{"compound": "AlAs2Ga3P2", "space_group": "Fmm2", "system": "under +5.4% shear between [010] and [001]", "method": "r2SCAN+D3(BJ)-ATM", "mean electronic dielectric constant ε∞": 9.684, "zero-frequency electronic refractive index (directional average)": 3.112}